When TaTeSe (space group P-3m1) is calculated with r2SCAN+rVV10, the compression modulus is 40 GPa.

When ThTe4 (space group P4/nbm) is calculated with r2SCAN+rVV10, the compression modulus is 30 GPa.

When CaThGeTe (space group P4/mmm) is calculated with r2SCAN+rVV10, the compression modulus is 65 GPa.

When Ag2Li7As3 (space group Cc) is calculated with r²SCAN, the compression modulus is 51 GPa.

When LuLiK2H6 (space group Fm-3m) is calculated with r²SCAN, the compression modulus is 23 GPa.

When ordered In0.5Al0.5As (space group Pna21) is calculated with r2SCAN+rVV10, the compression modulus is 69 GPa.

We ran r2SCAN+rVV10 on CaSrSi (space group Pnma) and found that its compression modulus is 38 GPa.

We ran r²SCAN on LaAl3C3 (space group R3m) and found that its compression modulus is 144 GPa.